First-principles data

Ta$_{2}$Rh$_{2}$TeS$_{7}$, nanosheet
functional: RPBE
remark: doubtful: it includes the strain energy of another functional's geometry
ΔE$_{mix}$ vs. isostructural 2D TaRhTe$_{4}$ and 2D TaRhS$_{4}$: -39.86 meV atom⁻¹

TaRhTe2S2, sheet
functional: PET-MAD-S 1.6 (machine-learned potential)
ΔE$_{mix}$ vs. isostructural 2D TaRhTe$_{4}$ and 2D TaRhS$_{4}$: -47.45 meV atom⁻¹